First-principles data

TaNi₆Sn in #123 by MACE-MPA-0 (machine-learned potential) -> bulk modulus B0 190 GPa
PtNi₂Zn in #119 by MACE-MPA-0 (machine-learned potential) -> bulk modulus B0 185 GPa
Ti₂ZrRh in #123 by hybrid DFT (HSE06) -> bulk modulus B0 142 GPa
ordered TiS₁.₇₅Te₀.₂₅ in #160 by DFT-PBEsol -> bulk modulus B0 51 GPa
cubic sodium sulfide by DFT (LDA) -> bulk modulus B0 34 GPa [experiment: bulk modulus 49.4 GPa (antifluorite)]
gallium arsenate in #65 by DFT-PBEsol -> bulk modulus B0 203 GPa
TiV₂Mo in #225 by BEEF-vdW -> bulk modulus B0 178 GPa
Y₂Sc₃N₅ in #160 by MACE-MPA-0 (machine-learned potential) -> bulk modulus B0 124 GPa